Q: What does r2SCAN give for Ni2ZrY [No. 31]?
A: The net magnetic moment is 0.00 μB per atom.

Task: estimate the HSE06 result for LaCa4O4N [No. 87].
Answer: calculated band gap 1.88 eV

Q: What does the study of doping limits (r²SCAN+rVV10, against HSE06's band edges) give for In4GaTe5 [Cm]?
A: The p-type doping limit above the valence-band top is -0.66 eV.

Q: What does r2SCAN give for RuCuCa2O6 [No. 14]?
A: The largest atomic moment is 1.34 μB, the magnetisation is 0.00 T, the size of the spin polarisation at Fermi level is 0.00 % and the lead of parallel spins over the best other order is -56 meV per magnetic atom.

Q: What does r2SCAN give for rock-salt EuO?
A: The shear modulus is 66 GPa and the Young's modulus is 163 GPa.

Task: estimate the r2SCAN result for HfLi2N2 [No. 164].
Answer: formation energy -1.37 eV per atom

Q: What does r²SCAN+rVV10 give for InGaAs2 [P-42c]?
A: The formation energy is -0.38 eV per atom.

Q: What does r2SCAN give for Ba4Hf4O13 [No. 71]?
A: The volume is 14.2 Å³ per atom.